Simulation summary

formula & space group & system & theory & remark & electron affinity (EA) [eV] \\
\hline
K2SrCd2O4 & C2/m & (010) surface, 3.7 Å film & r2SCAN+D3(BJ)-ATM & - & 1.38 \\
Ag$_2$SiTe$_3$ & Cmc2$_1$ & (010) facet, 3.8 Å film & HSE & - & 3.61 \\
FrAuSe & Cmcm & (100) facet, 14.6 Å film & HSE & - & 2.22 \\
Ca$_2$MnBr$_6$ & - & neutral Br vacancy (VBr) (next to 3 Ca) in a sheet, 27-atom cell & r²SCAN & doubtful & 3.12 \\
Cs$_2$AuH$_5$ & I4mm & (100) facet, 12.4 Å film & HSEsol & - & 1.29 \\
AgAlS$_2$ (silver aluminum sulfide) & Pna2$_1$ & (100) facet, 13.2 Å film & HSE & - & 3.74 \\
In$_2$PAs & Pmn2$_1$ & (100) facet, 6.3 Å film & GGA-PBEsol & - & 4.60 \\
LaPtI & - & two-dimensional crystal & GGA-PBEsol & - & 3.92 \\
LaCN2F & P21/m & (110) surface, 12.6 Å film & HSE & - & 1.84 \\
Cd2HgO3 & Imm2 & (010) surface, 5.4 Å film & HSE & - & 4.77 \\
ScTlGeCl$_6$ & - & (11$\bar{2}$0) slab, about 10 Å thick (on the ordered crystal's own axes), with I for the outermost Cl & vdW-DF3-opt2 & - & 3.90 \\
Mo$_2$Se$_3$Te & P2/m & two-dimensional crystal, 2 layers & r2SCAN+D3(BJ) & - & 3.74 \\